First-principles data

YAlCO(11-20) surface in R-3m, film thickness 6.9 Å | HSEsol | ionisation energy: 3.8 eV
Sr4Sb2O(1 0 0) surface in I4mm, film thickness 9.9 Å | DFT-PBEsol | ionisation energy: 2.8 eV
SrRhF6(11-20) surface in R-3m, film thickness 3.6 Å | HISS (remark: doubtful: this k-mesh is coarse for a metal) | ionisation energy: 10.1 eV
LaAgPb(11-20) surface in P63mc, film thickness 4.9 Å | SOGGA | ionisation energy: 3.8 eV
CoVO4(0 0 1) surface in C2/m, film thickness 11.8 Å | HISS | ionisation energy: 8.4 eV
FrAgS(1 0 0) surface in Cmcm, film thickness 10.7 Å | mTASK | ionisation energy: 3.9 eV
CsRbHOCl(0 1 0) surface in Cm, film thickness 8.6 Å | DFT-r2SCAN | ionisation energy: 4.0 eV
In3GaP2Sb2(11-20) surface in R3m, film thickness 10.8 Å | DFT (LDA) | ionisation energy: 5.0 eV